{"formula": "trigonal ordered SnS0.2SeTe0.8", "sg": "P3m1, No. 156", "case": "+2% (0001) biaxial strain", "xc": "r2SCAN+D3(BJ)", "εzz (z normal to the (0001) plane) [%]": -2.320}
{"formula": "hexagonal SrAuAs", "sg": "P-6m2, No. 187", "case": "-2.4% (0001) biaxial strain", "xc": "r²SCAN", "εzz (z normal to the (0001) plane) [%]": 1.501}
{"formula": "trigonal SnPt3Te8", "sg": "P-3m1, No. 164", "case": "+1% (0001) biaxial strain", "xc": "r2SCAN+D3(BJ)", "εzz (z normal to the (0001) plane) [%]": -1.198}
{"formula": "rhombohedral Ge6Si3C", "sg": "R3m, No. 160", "case": "+1.2% (0001) biaxial strain", "xc": "r²SCAN", "εzz (z normal to the (0001) plane) [%]": -0.421}
{"formula": "rhombohedral Be2Mg3Se2Te3", "sg": "R3m, No. 160", "case": "-1% (0001) biaxial strain", "xc": "HSE06", "εzz (z normal to the (0001) plane) [%]": 0.579}
{"formula": "trigonal Zr2HfS2Se4", "sg": "P3m1, No. 156", "case": "-1.5% (0001) biaxial strain", "xc": "r2SCAN+rVV10", "εzz (z normal to the (0001) plane) [%]": 0.722}
{"formula": "rhombohedral Ga", "sg": "R-3m, No. 166", "case": "-0.75% (0001) biaxial strain", "xc": "r²SCAN", "εzz (z normal to the (0001) plane) [%]": 0.310}
{"formula": "rhombohedral ordered In0.4Al0.6P", "sg": "R3m, No. 160", "case": "-1% (0001) biaxial strain", "xc": "PBEsol", "εzz (z normal to the (0001) plane) [%]": 0.585}
{"formula": "rhombohedral Ga2NAs", "sg": "R3m, No. 160", "case": "-0.8% (0001) biaxial strain", "xc": "r²SCAN", "εzz (z normal to the (0001) plane) [%]": 0.407}
{"formula": "trigonal ordered Hf0.8Zr0.2S1.8Te0.2", "sg": "P3m1, No. 156", "case": "-0.5% (0001) biaxial strain", "xc": "r2SCAN+D3(BJ)", "εzz (z normal to the (0001) plane) [%]": 0.216}
{"formula": "21H-SiC", "sg": "P3m1, No. 156", "case": "-1.5% (0001) biaxial strain", "xc": "r²SCAN", "εzz (z normal to the (0001) plane) [%]": 0.280}
{"formula": "hexagonal TiAgGa", "sg": "P6_3/mmc, No. 194", "case": "+0.5% (0001) biaxial strain", "xc": "r²SCAN", "εzz (z normal to the (0001) plane) [%]": -0.366}
{"formula": "rhombohedral Tl3AsS3", "sg": "R3m, No. 160", "case": "+0.8% (0001) biaxial strain", "xc": "PBEsol", "εzz (z normal to the (0001) plane) [%]": -0.901}
{"formula": "InGa3Al3As7", "sg": "R3m", "case": "-2.25% biaxial strain in the (0001) plane", "xc": "HSE06", "εzz (z normal to the (0001) plane) [%]": 1.109}
{"formula": "Hf3TiS4Se4", "sg": "P-3m1", "case": "+1% biaxial strain in the (0001) plane", "xc": "r2SCAN+D3(BJ)", "εzz (z normal to the (0001) plane) [%]": -0.467}
{"formula": "Nb10Pb7", "sg": "P-31m", "case": "-2.4% biaxial strain in the (0001) plane", "xc": "r²SCAN", "εzz (z normal to the (0001) plane) [%]": 3.514}
{"formula": "rhombohedral Bi2Se2Te", "sg": "R3m, No. 160", "case": "+1% (0001) biaxial strain", "xc": "HSE06+D3", "εzz (z normal to the (0001) plane) [%]": -1.049}
{"formula": "Cd2Be4Se3Te3", "sg": "P3m1", "case": "+2.4% biaxial strain in the (0001) plane", "xc": "HSE06", "εzz (z normal to the (0001) plane) [%]": -1.180}
{"formula": "trigonal In4Ga2N3As3", "sg": "P3m1, No. 156", "case": "+2.25% (0001) biaxial strain", "xc": "r²SCAN", "εzz (z normal to the (0001) plane) [%]": -1.415}
{"formula": "rhombohedral Ge3Si6C", "sg": "R3m, No. 160", "case": "+1% (0001) biaxial strain", "xc": "r²SCAN", "εzz (z normal to the (0001) plane) [%]": -0.356}
{"formula": "rhombohedral In3Ga4Sb4As3", "sg": "R3m, No. 160", "case": "+2.4% (0001) biaxial strain", "xc": "r²SCAN", "εzz (z normal to the (0001) plane) [%]": -1.170}
{"formula": "TiP-type HfAs", "sg": "P6_3/mmc, No. 194", "case": "+3% (0001) biaxial strain", "xc": "r²SCAN", "εzz (z normal to the (0001) plane) [%]": -2.702}
{"formula": "rhombohedral ordered Hg0.2Zn0.8S0.4Te0.6", "sg": "R3m, No. 160", "case": "+0.5% (0001) biaxial strain", "xc": "r²SCAN", "εzz (z normal to the (0001) plane) [%]": -0.324}
{"formula": "trigonal NiAg2CuIn2", "sg": "P3m1, No. 156", "case": "-4.5% (0001) biaxial strain", "xc": "r²SCAN", "εzz (z normal to the (0001) plane) [%]": 6.436}